When Ga diffusion along the [1$\bar{1}$00] symmetric tilt boundary with a (11$\bar{2}$1) boundary plane in hcp Ru is calculated with r2SCAN (remark: this method missed its lab check), the E$_m$ of the Ga–vacancy complex on Ru sites, ∥ [1$\bar{1}$00] is 1.46 eV and the E$_m$ of the Ga–vacancy complex on Ru sites, ∥ [11$\bar{2}$$\bar{6}$] is 1.48 eV.